Calculated properties

Task: estimate the the study of adsorption in HSE06+D4 (starting from r²SCAN's structures) result for the (100) surface of tetragonal CuAgBaSiSe4 (#82) (slab: large).
Answer: E_ads of CO (HSE06+D4) -0.64 eV

Q: What does the study of adsorption in HSE06+D4 (starting from r²SCAN+rVV10's structures) give for the (110) surface of CaCuSbS3 (Pmn21) (slab: large)?
A: The E_ads of CO (HSE06+D4) is -0.91 eV.

Q: What does the study of adsorption in HSE06+D4 (starting from r²SCAN's structures) give for the (11-20) surface of trigonal CuNaI2 (#156)?
A: The E_ads of CO (HSE06+D4) is -0.58 eV.

Task: estimate the the study of adsorption in HSE06+D4 (starting from r²SCAN's structures) result for the (110) surface of half-Heusler ScPtSb (F-43m) (slab: large).
Answer: E_ads of CO (HSE06+D4) -1.60 eV

Q: What does the study of adsorption in HSE06+D4 (starting from r²SCAN's structures) give for the (100) surface of AgHfSbSe4 (P4122) (slab: large)?
A: The E_ads of CO (HSE06+D4) is -0.54 eV.

Task: estimate the the study of adsorption in HSE06+D4 (starting from r²SCAN+rVV10's structures) result for the (121) surface of monoclinic SnZrNa2S4 (#13) (slab: large).
Answer: E_ads of CO (HSE06+D4) -0.61 eV

Task: estimate the the study of adsorption in HSE06+D4 (starting from r²SCAN+rVV10's structures) result for the (110) surface of chalcopyrite GaCuSe2 (#122) (slab: large).
Answer: E_ads of CO (HSE06+D4) -0.66 eV

Q: What does the study of adsorption in HSE06+D4 (starting from r²SCAN's structures) give for the (100) surface of BiCuBr4 (I41/a)?
A: The E_ads of CO (HSE06+D4) is -0.66 eV.

Q: What does the study of adsorption in HSE06+D4 (starting from r²SCAN+rVV10's structures) give for the (110) surface of orthorhombic ScSbSe3 (#43) (slab: large)?
A: The E_ads of CO (HSE06+D4) is -0.67 eV.

Task: estimate the the study of adsorption in HSE06+D4 (starting from r²SCAN's structures) result for the (10-1) surface of monoclinic Sc3TlS5 (#11).
Answer: E_ads of CO (HSE06+D4) -0.56 eV

Q: What does the study of adsorption in HSE06+D4 (starting from r²SCAN+rVV10's structures) give for the (10-1) surface of Ca3GeI2 (C2/m) (slab: large)?
A: The E_ads of CO (HSE06+D4) is -0.78 eV.

Task: estimate the the study of adsorption in HSE06+D4 (starting from r²SCAN's structures) result for the (101) surface of maricite-type VMnAgO4 (slab: large).
Answer: E_ads of CO (HSE06+D4) -0.79 eV

Task: estimate the the study of adsorption in HSE06+D4 (starting from r²SCAN's structures) result for the (100) surface of Ca3AlAs3 (Pnma).
Answer: E_ads of CO (HSE06+D4) -0.56 eV

Task: estimate the the study of adsorption in HSE06+D4 (starting from r²SCAN's structures) result for the (100) surface of Cu2CdSnSe2S2 (C2).
Answer: E_ads of CO (HSE06+D4) -0.48 eV

Q: What does the study of adsorption in HSE06+D4 (starting from r²SCAN+rVV10's structures) give for the (0001) surface of rhombohedral ReCuAgCl6 (#148)?
A: The E_ads of CO (HSE06+D4) is -0.56 eV.

Task: estimate the the study of adsorption in HSE06+D4 (starting from r²SCAN's structures) result for the (10-3) surface of triclinic Ni5OF8 (#2) (slab: large).
Answer: E_ads of CO (HSE06+D4) -0.97 eV

Task: estimate the the study of adsorption in HSE06+D4 (starting from r²SCAN's structures) result for the (110) surface of cubic Zn7CdSe8 (#216) (remark: on one of two sides that nearly tie).
Answer: E_ads of CO (HSE06+D4) -0.40 eV

Q: What does the study of adsorption in HSE06+D4 (starting from r²SCAN's structures) give for the (110) surface of tetragonal WAl2O6 (#136) (slab: large)?
A: The E_ads of CO (HSE06+D4) is -0.66 eV.

Q: What does the study of adsorption in HSE06+D4 (starting from r²SCAN+rVV10's structures) give for the (001) surface of triclinic Sn4Pt3PdS4 (#2)?
A: The E_ads of CO (HSE06+D4) is -1.08 eV.

Task: estimate the the study of adsorption in HSE06+D4 (starting from r²SCAN+rVV10's structures) result for the (110) surface of alpha-MoNiO4 (slab: large).
Answer: E_ads of CO (HSE06+D4) -0.49 eV

Task: estimate the the study of adsorption in HSE06+D4 (starting from r²SCAN's structures) result for the (100) surface of chalcopyrite SnZnP2 (#122) (slab: large).
Answer: E_ads of CO (HSE06+D4) -0.47 eV

Task: estimate the the study of adsorption in HSE06+D4 (starting from r²SCAN's structures) result for the (001) surface of orthorhombic Li2KP (#59) (slab: large).
Answer: E_ads of CO (HSE06+D4) -0.45 eV

Q: What does the study of adsorption in HSE06+D4 (starting from r²SCAN's structures) give for the (01-12) surface of delafossite GaCuO2 (slab: large)?
A: The E_ads of CO (HSE06+D4) is -0.37 eV.

Q: What does the study of adsorption in HSE06+D4 (starting from r²SCAN's structures) give for the (110) surface of orthorhombic CrAlZnSe4 (#74) (slab: large)?
A: The E_ads of CO (HSE06+D4) is -0.91 eV.